crystal & symmetry & system & theory & remark & result \\
\hline
EuTc2O8 & P-3m1 & - & r²SCAN+rVV10 & - & cell volume per atom 16 Å^3/atom \\
monoclinic LaV3O9 & P2_1/m, No. 11 & Si_V center, Wyckoff 2e, x = 0.74, y = 0.25, z = 0.35 & r²SCAN with HSE06 band edges & - & (+/0) charge transition level above the VBM 1.04 eV; (+/0) charge transition level below the CBM 3.16 eV; (0/-) charge transition level above the VBM 1.41 eV; (0/-) charge transition level below the CBM 2.80 eV \\
orthorhombic BaPb (110) & Cmcm, No. 63 & Ba-terminated, with Pb beneath & r2SCAN meta-GGA & - & azimuthally averaged tensile surface stress 0.4 N/m \\
trigonal Bi4GeSe7 & P-3m1, No. 164 & V_Bi center, 2d (1/3, 2/3, z) with z = 0.15, growth limit where the defect's ΔH_f is lowest & r²SCAN+rVV10 with HSE06 band edges & By its imaginary polar vibration the perfect crystal would distort at 0 K, and these numbers are for the undistorted form & defect formation energy with E_F halfway between the VBM and CBM 0.67 eV \\